Crystal & System & Method & Remark & Stable charge with the Fermi level at the VBM of In0.5Ga0.5As [e] & Stable charge with the Fermi level at the CBM of In0.5Ga0.5As [e] \\
\hline
interstitial H near the interface of Al2O3 on As-terminated In0.5Ga0.5As(001) & 0.3 Å into the amorphous Al2O3 from interface 2, the lower As-terminated (001) face of In0.5Ga0.5As against Al2O3, bonded to 1 O at charge +1, bonded to 2 Al at charge -1 & HISS & one site in one model; shallow levels aren't counted; includes a wider rearrangement of the stack; its depth differs with its charge & 1 & -1 \\